Within DFT-PBEsol, a (10-10) slab of hexagonal Co in P6_3/mmc (17.0 Å thick slab, relaxed (1×1) surface cell, cleaved between planes 1.42 Å apart, topmost Co atom) is found to have an outward displacement from the bulk site of -0.08 Å, a lateral displacement from the bulk site of 0.00 Å, a Bader charge of 0.00 e, a shortest Co-Co distance of 2.39 Å and an atomic magnetic moment of 1.80 μB.

Tungsten substituting for scandium in cubic Sc2O3 in Ia-3 (at the 8a Wyckoff position with 6 O nearest neighbours, average distance 2.12 Å) was studied in DFT-r2SCAN, where its distance from the W atom to its nearest neighbour, O (charge +3) equals 1.92 Å, its displacement of the W atom from the lattice site (charge +3) equals 0.01 Å, its distance from the W atom to its nearest neighbour, O (charge +1) equals 2.03 Å, its displacement of the W atom from the lattice site (charge +1) equals 0.00 Å, its distance from the W atom to its nearest neighbour, O (charge 0) equals 2.13 Å and its displacement of the W atom from the lattice site (charge 0) equals 0.00 Å.

Within rev-vdW-DF2//r2SCAN+rVV10, an inhibitor layer of C6H6 (bound by C6H6 → C6H5* + ½ H2) on bare W(110) surface (1.48 nm² supercell) (remark: r2SCAN+rVV10 missed its lab check on layers' densities and losses) is found to have a reaction energy per added molecule (from 0 to 0.7 per nm²) of -1.78 eV, a reaction energy per added molecule (from 0.7 to 1.3 per nm²) of -1.80 eV, a reaction energy per added molecule (from 1.3 to 2 per nm²) of -1.84 eV, a reaction energy per added molecule (from 2 to 2.7 per nm²) of -0.74 eV and a reaction energy per added molecule (from 2.7 to 3.4 per nm²) of 0.49 eV.

Within DD-PBE0 on HSE06 geometries, a pair made of hydrogen in an interstitial position and hydrogen in an interstitial position in o-HfO2 in Pca2_1 (charge +1, spin 1/2, about C1 symmetry, nucleus: Hf with 7 O at 2.13 to 2.21 Å and 1 H at 2.45 Å, 2.59 Å from the atom with the most spin) (remark: this charge is never the stable one; the electron may be partly the host's own) is found to have a net spin on the atom (in its Voronoi cell) of 0.198 electrons.

S⁻ formation from gaseous HCS by electron-induced ion-pair dissociation, leaving CH⁺ was studied in ωB97M-V//ωB97X-D3(BJ) (remark: not checked against measurements), where its thermochemical threshold energy at 0 K equals 14.57 eV.

Within ωB97M-V//ωB97X-D3(BJ), the gas-phase dissociation V(NMe2)4⁺ → V(NMe2)3⁺ + NMe2 (remark: not checked against measurements) is found to have a dissociation energy at 0 K of 2.82 eV.

Within PBE0-D3(BJ)//ωB97X-D3(BJ), the gas-phase ion-pair dissociation e⁻ + C2H5Cl → CH2ClCH2⁺ (rearranged) + H⁻ + e⁻ (parent molecule: chloroethane) (remark: not checked against measurements) is found to have a thermochemical threshold energy at 0 K of 11.23 eV.

An N atom (bonded to 2 C and Hf, and to Ti of the surface; N-C 1.46 to 1.47 Å, N-Hf 2.20 Å, N-surface Ti 2.29 Å; one of 2 alike) of intact adsorbed Hf(NMe2)4 on clean (100)-oriented TiN surface (coverage 0.86 × 10¹⁴ cm⁻²) was studied in RPBE ΔSCF on r2SCAN+rVV10 geometries (remark: its lab check passed, but had no case like this; the hole is probably overscreened in this small cell), where its core-level N 1s binding energy (from the Fermi level, calibrated to one measured line) equals 399.15 eV and its core-level N 1s binding-energy shift (relative to the substrate's own line) equals 1.93 eV.

Within DFT-HSE06, copper in an interstitial position in YAG (Al5Y3O12) (remark: this charge state isn't settled) is found to have a distance from the Cu atom to its nearest neighbour, O (charge +3) of 1.80 Å, a distance from the Cu atom to its nearest neighbour, O (charge +2) of 1.80 Å, a distance from the Cu atom to its nearest neighbour, O (charge +1) of 1.78 Å and a distance from the Cu atom to its nearest neighbour, O (charge -1) of 2.00 Å.

Within DFT-PBEsol, wurtzite GaN co-doped with Ca (4.17% of cation sites) and Hf (4.17% of cation sites) (σ = 0, single SQS configuration, Ga44Ca2Hf2N48) (remark: the same calculation in r2SCAN+rVV10 missed its lab check) is found to have an optical permittivity perpendicular to c of 5.98 and an optical permittivity along c of 6.19.

Within HSE06-D3(BJ)//r2SCAN+rVV10, the etch step (*O)2SiF(OH) + HF(g) + NH3(g) → (*O)2SiF2 + H2O(g) + NH3(g) (HF replacing OH, with NH3 as the proton's relay) on α-quartz SiO2(0001) with 9.7 geminal silanols per nm² (1.44 nm² cell) (remark: not checked against measurements; a lower adsorbed state, with the proton already passed, may exist; a proton is already shared or passed in the adsorbed state) is found to have a co-adsorption energy of both molecules before reaction (negative if bound) of -1.22 eV.

ScCp2Cl adsorbed on Al/Sc-terminated Al3Sc(111) was studied in rev-vdW-DF2 (remark: this method missed its lab check), where its adsorption energy (negative if bound) equals -1.40 eV and its formation energy (against Sc(s), CH4(g), HCl(g) and H2(g)) equals 6.25 eV.

Within r2SCAN+rVV10, BuSH adsorbed on bare RuO2(110) (0.85 intact molecules per nm²) (remark: this method missed its lab check; the slab's magnetism is unchecked; the slab's magnetism is probably much exaggerated; at best metastable, as a reacted form is lower in r2SCAN+rVV10) is found to have an adsorption energy (negative if bound) of -2.28 eV.

A Si dangling bond (backed by two Si and one Ge, a centre of the Pb family) near the interface of SiO2 on Si0.5Ge0.5(001) coherently strained to Si (0.9 Å into the Si0.5Ge0.5 from interface 1, Fermi level at the VBM of Si0.5Ge0.5, against H2 molecules) was studied in DFT-r2SCAN (remark: one site in one model; not checked against measurements), where its formation energy from the H-passivated site (charge 0) equals 1.09 eV and its formation energy from the H-passivated site (charge -1) equals 1.19 eV.

regular Zn-O bond near the a-Al2O3/a-InGaZn4O7 interface (0.2 Å into the amorphous Al2O3 from interface 1, total charge 0, reaction: Zn-O + H2O → Zn-OH + H-O) was studied in DFT-r2SCAN (remark: one path at one site in one model; not checked against measurements), where its forward barrier equals 1.39 eV, its reverse barrier equals 1.28 eV and its reaction energy (final less initial state) equals 0.11 eV.

Within DFT-r2SCAN, an In atom (bonded to 6 O; 3.70 Å from the defect) at an O vacancy holding one H (charge +1; as H on metal; the missing O was bonded to 1 In and 2 Ga; nearest metals Ga at 2.1 Å, Ga at 2.5 Å, In at 3.1 Å, Ga at 3.2 Å and Ga at 3.6 Å) in amorphous oxide of In and Ga in the atomic ratio 2:1 (remark: such values missed their lab check, which had only other elements; a learned potential made the glass) is found to have a quadrupole coupling C_Q of ¹¹⁵In of -124 MHz and a field-gradient asymmetry η of 0.81.

the formation of gas-phase Ta4F20 from crystalline Ta4F20 (C2/m molecular crystal with 1 formula unit in the primitive unit cell) was studied in rev-vdW-DF2 (remark: this method missed its lab check on differences between like compounds; probably too high, as the crystal has no thermal expansion or disorder; a very soft mode may overstate the entropy and pressure), where its sublimation entropy at 298 K and 1 bar equals 302 J/(mol K).

the gas-phase dissociative electron attachment e⁻ + n-C4F9 → CF3CF2CF2CF⁻ + F (parent molecule: nonafluorobutyl radical) was studied in B2GP-PLYP-D3(BJ)//ωB97X-D3(BJ) (remark: not checked against measurements), where its thermochemical threshold energy at 0 K equals 2.64 eV.

A substitutional tellurium impurity in Si-I (defect charge +2, concentration 1e20 cm⁻³, carrier-phonon scattering not included) was studied in PBEsol (partly with r2SCAN force constants) + T-matrix and Boltzmann transport (remark: the same calculation in r2SCAN missed its lab check on dopants that give free carriers), where its lattice thermal conductivity at 300 K (with only the defect's mass change) equals 62.5 W/(m K) and its lattice thermal conductivity at 300 K (with only the defect's force-constant change) equals 109 W/(m K).

Within rev-vdW-DF2//r2SCAN+rVV10, the etch reaction CuCl2(s) + CH3OH(g) → CuCl(OCH3)(g) + HCl(g) of CuCl2 bulk in C2/m (remark: only r2SCAN+rVV10 has a lab check's verdict) is found to have an overall reaction energy per atom removed of 2.05 eV.

Within DFT-r2SCAN, SnO2 (P42/mnm) with Sb on 3.12% of the Sn sites (8.6×10²⁰ cm⁻³) (periodic array of neutral dopants, at the undoped r2SCAN lattice, no spin-orbit coupling) (remark: the same calculation in HSE06 missed its lab check) is found to have a rise of the absorption edge (undoped host with as many electrons in rigid bands) of 1.279 eV, an optical effective mass (undoped host with as many electrons in rigid bands) of 0.377 m_e and a unscreened plasma energy (undoped host with as many electrons in rigid bands) of 1.78 eV.

P21/c Hf0.5Zr0.5O2 with 3.12% of the cations replaced by Ba, charge-balanced by O vacancies at 1.56% site concentration (in-plane cell vectors of the polar phase's (111) plane scaled by +2% biaxial strain, own orientation of lowest energy, one special quasi-random Zr16Hf15BaO63 cell) was studied in r2SCAN+rVV10, where its effective coordination number of Ba equals 6.3, its mean bond length of Ba equals 2.581 Å, its effective coordination number of Hf equals 6.6, its mean bond length of Hf equals 2.123 Å, its effective coordination number of Zr equals 6.6 and its mean bond length of Zr equals 2.137 Å.

Within LAK with a full core hole on r2SCAN geometries, an O atom (neighbours Ga at 1.88 Å (which has 4 O), In at 2.08 Å (4 O), In at 2.15 Å (6 O), In at 2.40 Å (6 O)) in amorphous oxide with a metal composition of In:Ga:Zn = 2:2:1 (pristine, quenched model 3, 1 eV broadening, energies calibrated against the measured ZnO peak) (remark: such values missed their lab check; a learned potential made the glass) is found to have an onset of the O K-edge absorption (where the cross-section reaches 0.25 Mb) of 531.98 eV, a centroid of the O K-edge absorption (over 528 to 548 eV) of 538.62 eV, a peak energy of the O K-edge absorption (1st of 3 peaks) of 533.2 eV, a peak energy of the O K-edge absorption (2nd of 3 peaks) of 538.4 eV and a peak energy of the O K-edge absorption (3rd of 3 peaks) of 541.0 eV.

A pair made of the carbon self-interstitial and boron substituting for carbon in 4H-SiC (4H polytype, charge 0, spin 1/2, on the quasi-cubic site of C, about Cs symmetry, nucleus: Si with 4 C at 1.91 to 1.94 Å, 2.49 Å from the atom with the most spin) was studied in r2SCAN on HSE06 geometries (remark: this charge is never the stable one; the isotropic part lacks core polarization), where its isotropic ²⁹Si hyperfine coupling a equals 6.81 MHz and its axial ²⁹Si hyperfine coupling b (A∥ = a + 2b) equals -3.03 MHz.